When TiPdAu [I4mm] (-1.5% biaxial strain in the (110) plane) is calculated with r2SCAN, the mean atomic volume is 15.6 Å3/atom.
When the Mo-Sn compound Mo5Sn [Cmmm, no. 65] (at the lattice parameters of Ta5Sn) is calculated with r²SCAN+D3(BJ), the computed VBM–CBM gap is 0.00 eV.
When the Zr-Rh-Au compound Zr2RhAu [P4/mmm, no. 123] is calculated with r2SCAN, the elastic constant C44 is 52.99 GPa.
We ran SevenNet-0 (machine-learned potential) on BaPt2Cu2 [I4/mmm] (remark: without LO-TO splitting) and found that its highest optical phonon frequency at Γ is 175 cm⁻¹.
When AgCoP (silver cobalt phosphide) [P4/nmm, no. 129] is calculated with r²SCAN+rVV10, the mean atomic volume is 13.8 Å3/atom.
We ran r2SCAN on the Ca-Y-Ir-Ga compound CaYIr2Ga [Imm2, no. 44] and found that its ΔE_f is -0.79 eV atom⁻¹.
When La2NCl [R-3m, no. 166] is calculated with PBEsol, the intrinsic resistivity at 300 K is 22.0 μΩ·cm.
When the Ti-Rh compound Ti4Rh [R-3m, no. 166] is calculated with r2SCAN, the mean atomic volume is 15.9 Å3/atom.